DFT results

Crystal	Symmetry	Method	Result
HfFe2P2	P-3m1	DFT-r2SCAN	hafnium 5d occupation number per atom 3.2; hafnium 5d band centre (filled states only, Fermi level at zero) -3.54 eV; iron 3d occupation number per atom 6.9; iron 3d band centre (filled states only, Fermi level at zero) -2.55 eV; phosphorus 3p occupation number per atom 3.8; phosphorus 3p band centre (filled states only, Fermi level at zero) -4.92 eV
C10H13ClN4O3	P-1	r2SCAN+rVV10	nitrogen 2p occupation number per atom 3.4; nitrogen 2p band centre (filled states only, valence band top at zero) -5.37 eV; chlorine 3p occupation number per atom 5.2; chlorine 3p band centre (filled states only, valence band top at zero) -2.81 eV
La3YNi4	Pmm2	DFT-r2SCAN	lanthanum 5d occupation number per atom 2.4; lanthanum 5d band centre (filled states only, Fermi level at zero) -2.01 eV; lanthanum 4f occupation number per atom 0.2; lanthanum 4f band centre (filled states only, Fermi level at zero) -1.55 eV; yttrium 4d occupation number per atom 2.0; yttrium 4d band centre (filled states only, Fermi level at zero) -1.94 eV
CuInHfS4	Imma	DFT-r2SCAN	sulfur 3p occupation number per atom 4.7; sulfur 3p band centre (filled states only, valence band top at zero) -3.26 eV
Hf2ZrFe4Si4	Immm	DFT-r2SCAN	hafnium 5d occupation number per atom 3.3; hafnium 5d band centre (filled states only, Fermi level at zero) -2.92 eV; zirconium 4d occupation number per atom 3.2; zirconium 4d band centre (filled states only, Fermi level at zero) -2.44 eV; iron 3d occupation number per atom 6.8; iron 3d band centre (filled states only, Fermi level at zero) -2.49 eV
Sc5Pt4Cu	P4/mmm	DFT-r2SCAN	scandium 3d occupation number per atom 1.8; scandium 3d band centre (filled states only, Fermi level at zero) -2.85 eV; platinum 5d occupation number per atom 9.0; platinum 5d band centre (filled states only, Fermi level at zero) -3.90 eV; copper 3d occupation number per atom 9.7; copper 3d band centre (filled states only, Fermi level at zero) -3.24 eV
AgZnGa5	C2/c	DFT-r2SCAN	gallium 4p occupation number per atom 2.1; gallium 4p band centre (filled states only, Fermi level at zero) -3.88 eV
Y3Pt7Ge2	Cmmm	DFT-r2SCAN	yttrium 4d occupation number per atom 2.0; yttrium 4d band centre (filled states only, Fermi level at zero) -3.34 eV; platinum 5d occupation number per atom 9.0; platinum 5d band centre (filled states only, Fermi level at zero) -3.68 eV; germanium 4s occupation number per atom 1.4; germanium 4s band centre (filled states only, Fermi level at zero) -9.98 eV
K3Tm(PO4)2	P2_1/m	DFT-r2SCAN	oxygen 2p occupation number per atom 5.1; oxygen 2p band centre (filled states only, valence band top at zero) -2.41 eV
CsTi(C2O4)2·5H2O	P2_1/m	r2SCAN+U+rVV10	carbon 2p occupation number per atom 1.5; carbon 2p band centre (filled states only, valence band top at zero) -6.95 eV; oxygen 2p occupation number per atom 4.8; oxygen 2p band centre (filled states only, valence band top at zero) -5.21 eV
YNi2Ge	P6_3/mmc	DFT-r2SCAN	germanium 4p occupation number per atom 3.3; germanium 4p band centre (filled states only, Fermi level at zero) -3.64 eV
La2RhAl7	P-4m2	DFT-r2SCAN	lanthanum 5d occupation number per atom 2.3; lanthanum 5d band centre (filled states only, Fermi level at zero) -2.19 eV; lanthanum 4f occupation number per atom 0.1; lanthanum 4f band centre (filled states only, Fermi level at zero) -1.62 eV; rhodium 4d occupation number per atom 8.4; rhodium 4d band centre (filled states only, Fermi level at zero) -2.28 eV
Sc6Ge2PTe3	C2/m	DFT-r2SCAN	scandium 3d occupation number per atom 1.8; scandium 3d band centre (filled states only, Fermi level at zero) -2.61 eV; germanium 4s occupation number per atom 1.5; germanium 4s band centre (filled states only, Fermi level at zero) -8.55 eV; germanium 4p occupation number per atom 3.5; germanium 4p band centre (filled states only, Fermi level at zero) -2.05 eV
Sr2MgGa3Sn4	P-4m2	DFT-r2SCAN	gallium 4s occupation number per atom 1.3; gallium 4s band centre (filled states only, Fermi level at zero) -6.59 eV; gallium 4p occupation number per atom 2.3; gallium 4p band centre (filled states only, Fermi level at zero) -3.79 eV; tin 5s occupation number per atom 1.4; tin 5s band centre (filled states only, Fermi level at zero) -7.44 eV
Ni2CoGe	I4/mmm	DFT-r2SCAN	nickel 3d occupation number per atom 8.9; nickel 3d band centre (filled states only, Fermi level at zero) -2.19 eV; cobalt 3d occupation number per atom 7.8; cobalt 3d band centre (filled states only, Fermi level at zero) -2.75 eV; germanium 4s occupation number per atom 1.5; germanium 4s band centre (filled states only, Fermi level at zero) -10.00 eV
C8H24Br3N4O4Pd	C2	r2SCAN+rVV10	carbon 2p occupation number per atom 2.7; carbon 2p band centre (filled states only, Fermi level at zero) -6.11 eV; oxygen 2p occupation number per atom 4.7; oxygen 2p band centre (filled states only, Fermi level at zero) -4.28 eV; bromine 4p occupation number per atom 5.6; bromine 4p band centre (filled states only, Fermi level at zero) -2.14 eV